Task: estimate the DFT-r2SCAN result for Hf5ON4 in I4/m.
Answer: shear modulus 139 GPa and Young's modulus 356 GPa

Task: estimate the DFT-r2SCAN result for Ag1 Al4 Ga3 S12 Tl2 in P1.
Answer: shear modulus 16 GPa and Young's modulus 39 GPa

Q: What does r2SCAN+rVV10 give for K1 Se1 Tl1 in Pmn2$_1$?
A: The shear modulus is 5 GPa and the Young's modulus is 13 GPa.

Task: estimate the DFT-r2SCAN result for LiGaP2S6 in R3.
Answer: shear modulus 15 GPa and Young's modulus 37 GPa

Q: What does r2SCAN+rVV10 give for B1 Br3 Mo8 S16 in P$\bar{3}$?
A: The shear modulus is 25 GPa and the Young's modulus is 64 GPa.

Task: estimate the DFT-r2SCAN result for WMn2 in P63/mmc.
Answer: shear modulus 121 GPa and Young's modulus 289 GPa

Q: What does DFT-r2SCAN give for Co3 Pt1 in I4/mmm?
A: The shear modulus is 85 GPa and the Young's modulus is 224 GPa.

Task: estimate the DFT-r2SCAN result for Ge7 Ru16 Si9 in R3.
Answer: shear modulus 102 GPa and Young's modulus 262 GPa

Q: What does DFT-r2SCAN give for Rh2Zn3 in I4/mmm?
A: The shear modulus is 68 GPa and the Young's modulus is 179 GPa.

Q: What does r2SCAN+rVV10 give for Bi1 O6 Pt1 Sb1 in P312?
A: The shear modulus is 63 GPa and the Young's modulus is 167 GPa.

Q: What does DFT-r2SCAN give for ZrNb5C5 in C2/m?
A: The shear modulus is 165 GPa and the Young's modulus is 409 GPa.

Task: estimate the DFT-r2SCAN result for Mn4Al3Si5 in P4mm.
Answer: shear modulus 141 GPa and Young's modulus 337 GPa